Computed values

ωB97M-V//ωB97X-D3(BJ) run on the gas-phase ligand exchange Rh(CH2CHCH2)3 + Zn(C2H5)2 → Rh(CH2CHCH2)2(C2H5) + Zn(CH2CHCH2)(C2H5) finished: κ_Eck at 100 °C for the highest-lying TS = 1, κ_Eck at 200 °C for the highest-lying TS = 1, κ_Eck at 300 °C for the highest-lying TS = 1, κ_Eck at 400 °C for the highest-lying TS = 1
HSE06 run on oxygen vacancy with incorporated hydrogen near the interface between amorphous Al2O3 and the amorphous SiO2 beneath it, 1.7 Å into the amorphous SiO2 from interface 1 (remark: one site in one model) finished: net spin polarization N↑ − N↓ in charge state -1 = 0.00 Bohr magnetons, shortest interatomic distance from the H atom to a bonded neighbour, Si, charge state -1 = 1.493 Å, partial charge of the hydrogen atom from intrinsic atomic orbitals, charge state -1 = -0.23 e
optB88-vdW//rev-vdW-DF2 run on CH2CH(CH2)N/NiAl(100) (Al-terminated) (remark: the same calculation in rev-vdW-DF2 missed its lab check) finished: ΔE_form with CH4, NH3 and H2 gases as the energy reference = 0.73 eV
r²SCAN+rVV10 run on Cl-terminated m-HfO2(-111) (9.2 Cl nm⁻²), ligand transfer Cl* + Ga(CH3)3 → CH3* + GaCl(CH3)2, which hands CH3 to a top Hf atom (originally bonded to 4 O and 3 Cl), 1.31 nm² cell (remark: a far lower form of the product probably exists; includes the strain of a crowded layer) finished: zero-point contribution to the reaction energy with reactants and products both at infinite separation = 0.03 eV
DD-PBE0 on HSE06 geometries run on bixbyite indium oxide, Zn_In–Zr_In, charge +1, spin 1/2, on the In site with 6 O at a mean 2.19 Å and the In site with 6 O at a mean 2.19 Å, about C1 symmetry, nucleus: In with 6 O at 2.15 to 2.19 Å, 2.17 Å from the atom with the most spin finished: indium-115 quadrupole coupling constant eQV_zz/h = -109 MHz, spin density integrated over the atom's Voronoi cell = -0.009 electrons
r2SCAN run on molybdenum (Im-3m, no. 229), periodically ordered alloy containing 1 Be_Mo per 16 Mo lattice sites, neutral Mo15Be cell of symmetry Pm-3m, in tension along [100], other stresses relaxed finished: transverse strain ε_[010] under an applied tensile strain of 1% = -0.3 %, transverse strain ε_[010] under an applied tensile strain of 2.5% = -0.7 %, transverse strain ε_[010] under an applied tensile strain of 5% = -1.3 %, transverse strain ε_[010] under an applied tensile strain of 7.5% = -2.0 %, transverse strain ε_[010] under an applied tensile strain of 10% = -2.7 %, transverse strain ε_[010] under an applied tensile strain of 12.5% = -3.5 %
optB88-vdW//rev-vdW-DF2 run on reaction Ru(chd)(CO)3(g) + Al(C2H5)3(g) → RuAl(s) + chd(g) + 3 C2H4(g) + 3 CO(g) + 3/2 H2(g), chd: 1,3-cyclohexadiene (remark: this method missed its lab check, putting depositions too far uphill) finished: ΔEel for the reaction = 4.15 eV, free energy of reaction, ΔGr, at 200 °C and a partial pressure of 1 bar for each gas = -0.68 eV, free energy of reaction, ΔGr, at 300 °C and a partial pressure of 1 bar for each gas = -1.56 eV, free energy of reaction, ΔGr, at 400 °C and a partial pressure of 1 bar for each gas = -2.42 eV
HSE06 run on quartz-type germanium dioxide, Al_Ge–Hf_Ge, charge 0, spin 1/2, about C1 symmetry, nucleus: O with 1 Al at 1.81 Å and 1 Hf at 2.03 Å, with the most spin (remark: HSE06, which gave the structure, may spread the hole too far) finished: smallest-magnitude principal value of the ¹⁷O hyperfine tensor = 62.1 MHz, oxygen-17 hyperfine interaction tensor eigenvalue with the middle absolute value = 63.3 MHz, oxygen-17 hyperfine interaction tensor eigenvalue farthest from zero = -253 MHz, core spin-polarisation contribution to A_iso(¹⁷O) = 88.9 MHz
PBEsol run on tungsten (Im-3m, no. 229), periodically ordered alloy containing 1 Mg_W per 16 W lattice sites, neutral W15Mg cell of symmetry Pm-3m, in tension along [100], other stresses relaxed finished: true stress σ at a tensile strain of 15% = 26.0 GPa, true stress σ at a tensile strain of 17.5% = 25.1 GPa
PBE0-D3(BJ)//ωB97X-D3(BJ) run on the gas-phase ligand exchange Rh(C2H4)2(acac) + GeH4 → RhH(C2H4)2 + GeH3OC(CH3)(CHC(CH3)(O)), acac: acetylacetonate (remark: not checked against measurements) finished: ΔH of reaction at 298 K = 147.8 kJ mol⁻¹
r2SCAN run on rutile TiO2 (P42/mnm), Hg on Ti's site, net spin 0 μB at charge 0 and 1 μB at charge -1, in a metastable form at charge -1 (remark: one charge is never the lowest (negative U); one charge would lose its carrier to a band; depends on the cell's size; such values missed their lab check) finished: E_rel (q = 0, from the q = -1 geometry) = 0.28 eV, Huang–Rhys factor in charge state 0, starting from the geometry of charge state -1 = 4.6, effective phonon energy ħΩ in charge state 0, along the 0/-1 configuration coordinate = 15 meV, E_rel (q = -1, from the q = 0 geometry) = 0.29 eV, Huang–Rhys factor in charge state -1, starting from the geometry of charge state 0 = 4.8, effective phonon energy ħΩ in charge state -1, along the 0/-1 configuration coordinate = 15 meV
HSE06 run on wurtzite gallium nitride (P6_3mc, no. 186), Fe_Ga–N_i, charge -1, spin 3/2, about Cs symmetry, nucleus: Fe with 5 N at 1.91 to 2.10 Å, part of the defect and with the most spin (remark: transition-metal guests' couplings missed their lab check; the orbital term is left out, and may be large) finished: isotropic ⁵⁷Fe hyperfine coupling constant A_iso = -14.4 MHz, anisotropic ⁵⁷Fe hyperfine coupling constant b (A∥ = a + 2b) = -7.47 MHz